{"compound": "Pb5 Se1 Te4", "space_group": "I4/mmm, no. 139", "method": "DFT-HSE06", "hole Fermi surface complexity factor (HSE06)": 5.4, "HSE06 hole effective mass along the lightest direction [m_0]": 0.06, "largest principal hole effective mass (HSE06) [m_0]": 0.09, "minimum vertical separation between the two highest valence bands near the VBM (HSE06) [eV]": 0.10, "assured valence-band Fermi surface complexity factor Nv*K* from HSE06": 5.4, "assured m*_DOS,h (HSE06) [m_0]": 0.21}
{"compound": "chalcopyrite MgGeAs₂", "method": "DFT-HSE06", "hole Fermi surface complexity factor (HSE06)": 0.9, "HSE06 hole effective mass along the lightest direction [m_0]": 0.21, "largest principal hole effective mass (HSE06) [m_0]": 0.48, "minimum vertical separation between the two highest valence bands near the VBM (HSE06) [eV]": 0.12, "assured valence-band Fermi surface complexity factor Nv*K* from HSE06": 0.9, "assured m*_DOS,h (HSE06) [m_0]": 0.32}